{"compound": "rhombohedral MgNiO2", "space_group": "R-3m", "method": "r2SCAN+U, fully quasi-harmonic", "average linear thermal expansion coefficient at 300 K from r2SCAN+U in the full quasi-harmonic approximation [10⁻⁶/K]": 10.4}
{"compound": "tetragonal SrMnCl4", "space_group": "I4_1/a", "method": "r2SCAN+U, fully quasi-harmonic", "average linear thermal expansion coefficient at 300 K from r2SCAN+U in the full quasi-harmonic approximation [10⁻⁶/K]": 16.1}